compound, case, theory, remark, result
single Co adatom on Pt(111) covered by one pseudomorphic Ag layer, -, transition-state theory on RPBE with PBEsol's prefactor, "not checked against measurements; the added element's arrangement is assumed; only a scale, as the barrier is under 3 kT", per-path rate constant for hopping in the lowest-barrier direction at 25 °C 5.4e+11 s⁻¹; per-path rate constant for hopping in the lowest-barrier direction at 100 °C 7.2e+11 s⁻¹; per-path rate constant for hopping in the lowest-barrier direction at 250 °C 1e+12 s⁻¹; per-path rate constant for hopping in the lowest-barrier direction at 400 °C 1.2e+12 s⁻¹
acac(ads) + N2H4(ads) → Hacac(ads) + NH2NH(ads) on Ir(111), "Hacac: acetylacetone (enol), acac: acetylacetonate", harmonic transition-state theory on RPBE//rev-vdW-DF2, -, "log10 k_fwd (s⁻¹ per site, unit coverages) at 200 °C 9.5; log10 k_fwd (s⁻¹ per site, unit coverages) at 300 °C 10.0; log10 k_fwd (s⁻¹ per site, unit coverages) at 400 °C 10.4; log10 of the site-normalized backward rate constant in s⁻¹ at unit coverages, 300 °C 9.8"
dissociative ionization of gas-phase FeOCl by electron impact to give FeCl⁺ + O + 2e⁻, -, r2SCAN-D4//ωB97X-D3(BJ), not checked against measurements; a ground state's spin is unsure, thermochemical reaction threshold ΔE(0 K) 13.06 eV
a-SiO2 slab with 4.1 surface OH per nm², "reaction O-[C6H12BO2]* + MoCl5 → O-MoCl4* + [C6H12BO2]Cl at a full inhibitor layer of pinacolborane (bound by HBpin + H* → BC6H12O2* + H2; 2.8 per nm²), less one molecule per cell,, 1.45 nm² cell", r2SCAN+rVV10, one patch of a glass that a learned potential made; the slab has a lower form, Bader partial charge on the reacting O atom in the transition-state structure -1.40 e; Bader partial charge on the reacting B atom in the transition-state structure 2.31 e; Bader partial charge on the reacting Mo atom in the transition-state structure 2.19 e; Bader partial charge on the reacting Cl atom in the transition-state structure -0.63 e
P21/c monoclinic phase of Hf0.5Zr0.5O2 with Cr dopants at 18.8% of cation sites and charge-neutralizing O vacancies at 4.69% of sites, "stress-free, one quasi-random Hf13Zr13Cr6O61 cell", PBEsol, not checked against measurements, pseudocubic short-axis length 5.087 Å; middle pseudocubic lattice parameter 5.103 Å; largest pseudocubic lattice parameter 5.256 Å
P21/c monoclinic phase of HfO2 with Ba dopants at 3.12% of cation sites and charge-neutralizing O vacancies at 1.56% of sites, "stress-free, one quasi-random Hf31BaO63 cell", r2SCAN+rVV10, -, unit-cell angle β 99.0 degrees; cell volume normalised by the number of cation sites 34.49 Å^3
clean (110) surface of tungsten, "reaction Hf(NMe2)4 → Hf(NMe2)3* + NMe2* (Hf(NMe2)4 = tetrakis(dimethylamido)hafnium) at a full inhibitor layer of 1,3-dimethylimidazol-2-ylidene (bound by IMe → C5H7N2* + ½ H2; 3.4 per nm²), less one molecule per cell,, 1.48 nm² cell, gas at 10 Pa", transition-state theory on r2SCAN+rVV10, "not checked against measurements; the product can fall back, so it assumes a further step that takes 1 s; with estimated vibrations", "log10 of the net rate per site in s⁻¹ at 150 °C, ignoring competing reactions -25.7; log10 of the net rate per site in s⁻¹ at 250 °C, ignoring competing reactions -24.5; log10 of the net rate per site in s⁻¹ at 350 °C, ignoring competing reactions -23.7"
wurtzite Al0.75Sc0.25N with In on 16.7% of the cation sites, "stress-free, one quasi-random Al28Sc12In8N48 cell, single domain", r2SCAN+rVV10, not checked against measurements, "piezoelectric stress constant e33 1.94 C m⁻²; piezoelectric stress constant e31 -0.67 C m⁻²; piezoelectric stress constant e15 -0.32 C m⁻²; e31,f -1.65 C m⁻²"
a free-standing (110) film of 8 cation layers cut from polar orthorhombic (Pca21) HfO2, "polar axis c, with 1 × (O replaced by NH) on each face per 36 Å² cell", PBEsol on r2SCAN+rVV10 geometries, not checked against measurements, "surface formation energy (mean of both faces, relative to the crystal and free NH3 and H2O at 0 K) 2.1 J/m²; energy with respect to the bulk monoclinic (P21/c) phase and isolated NH3 and H2O molecules at 0 K 667.4 meV per cation; bulk energy of the parent phase with respect to monoclinic P21/c bulk 60.0 meV per cation; substitution energy relative to the clean slab, per O replaced by NH, with NH3 as reactant and H2O as by-product (negative if exothermic) 1.029 eV"
isolated He⁰–Sr⁰ atom pair, "lowest electronic state found, positive if the Sr end is positive", scalar-relativistic r2SCAN, -, dipole moment at R = 2.2 Å -2.37 D; dipole moment at R = 2.4 Å -2.29 D; dipole moment at R = 2.6 Å -2.07 D; dipole moment at R = 2.8 Å -1.79 D; dipole moment at R = 3 Å -1.49 D; dipole moment at R = 3.25 Å -1.14 D
gas-phase dissociative electron attachment e⁻ + Ta(NtBu)Br3 → Ta(NtBu)Br2 + Br⁻, -, B2GP-PLYP-D3(BJ)//ωB97X-D3(BJ), not checked against measurements, thermochemical reaction threshold ΔE(0 K) 1.19 eV
gaseous butane, "C atom (bonded to 3 H and C; one of 2 alike), isolated molecule", r2SCAN+rVV10, -, C–H bond length 1.09 Å; bond length d(C-C) 1.52 Å